ZnSb2 in P43212, (100) surface, 8.9 Å film by PBEsol -> ionization potential (IP) 4.9 eV
rhombohedral Co1 Ge4 Pd1 in No. 166, Ga dopant on a Co site (GaCo), 1 in 4 by PBEsol -> substitution energy 1.4 eV
orthorhombic Ga25 Hf9 In2 in No. 44, middle pair by r2SCAN -> shortest In–In distance 3.840 angstrom
Ru2Si in C2/m, (001) surface, 10.8 Å film by HSE06 -> density of states within about 0.2 eV of the Fermi energy 0.415 states/eV per atom
hexagonal C2 Ge1 V4 Zn1 in No. 187, (11-20)-oriented surface, 5.9 Å film by HSE06 -> calculated band gap E$_g$ 0.0 eV
monoclinic Mg6 S1 Se4 Te1 in No. 8 by r2SCAN -> K$_0$ 49 GPa
A15 Mo3Sn in Pm-3n, Al substituting for Mo, 1 in 24 by r2SCAN -> lattice constant a 5.095 angstrom, ⟨d$_{NN}$⟩ (dopant site, 14-fold coordination) 2.963 angstrom, change in cell volume per atom 0.055 %
orthorhombic Al1 In1 P1 Sb1 in No. 25, neutral vacancy on the In sublattice (VIn) (site 1 of 3), 24-atom cell, from the pure elements by r2SCAN -> defect formation energy 1.7 eV
Y4RuCu2Zn in R-3m, (11-20) surface, 7.3 Å film by r2SCAN+D3(BJ) -> density of states within about 0.2 eV of the Fermi energy 0.746 states/eV per atom
tetragonal Hf7 Nb1 Rh2 Zn2 in No. 139, far pair by PET-OMAD-S (machine-learned potential) -> energy of the pair relative to the two isolated defects -0.011 eV
CaMgGe in Pnma, (100) surface, 11.1 Å film by optB86b-vdW (remark: doubtful: it includes the strain energy of another functional's geometry) -> specific surface energy 1.0 J m-2
MnRh2Al3 in P4/mmm by PBEsol -> atomic volume 13 Å³ per atom
YScAgCu in F-43m, (110) surface, 7.2 Å film by HSE06 (remark: doubtful: it includes the strain energy of another functional's geometry) -> specific surface energy 1.2 J m-2
hexagonal Br3 Ni1 Rb1 in No. 194 by HSE06 (remark: not the ground state) -> net spin moment 0.4 μB/atom
orthorhombic Pb1 S2 in No. 58, (001)-oriented surface, 10.9 Å film by mTASK -> calculated lowest direct band-gap energy E$_{dir}$ 1.487 eV
AgH3NBr in P21/m, (010) surface, 8.9 Å film by HISS (remark: doubtful: it includes the strain energy of another functional's geometry) -> specific surface energy 0.1 J m-2